| formula | space group | method | energy of mixing from GaBiV2O8 and AlBiV2O8 in the P-1 structure [meV/atom] |
|---|---|---|---|
| AlGaBi2V4O16 | P1 | r2SCAN | 0.708 |